Computed values

| compound | symmetry | case | method | remark | result |
|---|---|---|---|---|---|
| amorphous InGaZnO4 | - | O atom (neighbours Ga at 1.84 Å (which has 4 O), Zn at 1.93 Å (4 O), Zn at 2.04 Å (4 O); 2.97 Å from the defect) at an O vacancy holding one H (charge -1; as H on metal; the missing O was bonded to 1 Ga and 3 Zn; nearest metals Zn at 1.6 Å, Zn at 1.8 Å, Ga at 1.9 Å, Zn at 2.0 Å and In at 3.4 Å) | HSE06 on r2SCAN geometries | such values missed their lab check; a learned potential made the glass; metals trap two of the electrons, and in HSE06 such forms are almost never as stable as charge +1; the sign means little, as η is near 1 | ¹⁷O NMR quadrupolar coupling parameter C_Q -3.84 MHz; quadrupolar asymmetry 0.92 |
| H_i in amorphous Ga2O3 | - | 180-atom sample no. 8 | HSE06 + transition-state theory with r2SCAN prefactors | a learned potential made the glass; the activation energy is too high, to judge by measurements | log10 defect diffusivity (cm²/s), 100 °C, E_F at conduction band minimum, trapping at q = -1 -17.8; log10 defect diffusivity (cm²/s), 200 °C, E_F at conduction band minimum, trapping at q = -1 -14.3; log10 defect diffusivity (cm²/s), 300 °C, E_F at conduction band minimum, trapping at q = -1 -12.1; log10 defect diffusivity (cm²/s), 400 °C, E_F at conduction band minimum, trapping at q = -1 -10.7 |
| gaseous GeCl2(SMe2) | - | name: dichloro(dimethyl sulfide)germanium | binary-encounter-Bethe (BEB) theory on G0W0 levels//ωB97X-D3(BJ) | not checked against measurements | electron energy E_max at peak ionization cross section 64 eV |
| gallium dangling bond back-bonded to three nitrogen atoms near the interface of SiO2 on polar GaN faces | - | 0.7 Å into the GaN from interface 1, the Ga face, (0001), of GaN against SiO2, total charge 0, reaction: among the atoms of Ga-H + NH3, a step that breaks Ga-H and N-H and forms Ga-N and H-H | HSE06 + transition-state theory with a kT/h prefactor | one path at one site in one model; a more direct path may be much lower; not checked against measurements | log₁₀ of the forward reaction rate (s⁻¹) including zero-point energy at 125 °C -6.2; log₁₀ of the forward reaction rate (s⁻¹) including zero-point energy at 400 °C 1.9; decadic logarithm of the ZPVE-corrected rate constant of the reverse reaction in s⁻¹ at 125 °C 8.3; decadic logarithm of the ZPVE-corrected rate constant of the reverse reaction in s⁻¹ at 400 °C 10.4 |
| aluminum nitride (AlN) | - | Y_Al–N_i complex, in its lowest form at each charge | HSE | not checked against measurements | lowest principal value of the defect elastic dipole, q = +1, Fermi energy at the valence-band maximum (expansion positive) 25.3 eV; median eigenvalue of P_ij for q = +1 and E_F = E_v (positive = lattice expansion) 28.3 eV; largest principal value of the elastic dipole tensor in charge state +1 with the Fermi level at the VBM (positive for lattice expansion) 37.2 eV |
| inverse spinel zinc orthostannate | P4122 | point defect Pt_Sn | r2SCAN with HSE06 band edges | the carriers may be the host's own; a charge may not be stable | ZPL energy for electron capture by the +1 charge state 2.19 eV; Franck–Condon shift for electron capture at charge +1 0.47 eV; mean energy of the phonons coupled to electron capture by a center of charge +1 63 meV; lower bound on the electron–phonon coupling strength (Huang–Rhys S) for electron capture at defect charge +1 7.5; classical nonradiative multiphonon (NMP) barrier for electron capture in charge state +1 1.57 eV; emission FWHM at 300 K for electron capture in charge state +1 0.44 eV |
| SnF4 surface with (001) orientation | - | reaction Sn* + 4 F* + 2 CH3CN(g) → Sn vacancy + SnF4(CH3CN)2(g) at a top Sn atom (originally bonded to 6 F), 1.65 nm² cell | HSE06-D3(BJ)//r2SCAN+rVV10 | not checked against measurements | overall ΔE per removed atom 2.79 eV |
| lanthanum disilicide (LaSi2) | I41/amd | lanthanum atoms randomly occupying silicon lattice sites, 6.2 per 100 lattice sites, or 9% of the Si sites, atoms at rest, averaged over directions | r2SCAN + Kubo-Greenwood on PBEsol geometries | from only two cells; the lattice partly rebuilt itself on relaxing; a cell changed shape, which a film might not allow | residual (zero-temperature) resistivity 108 μΩ-cm; ρ_res/c (c = defect concentration) 17 μΩ cm per % of sites |